Q: What does DFT (PBE) give for Ga-site Ge in cubic gallium phosphide (1 of 16 replaced)?
A: The substitution energy is 1.68 eV.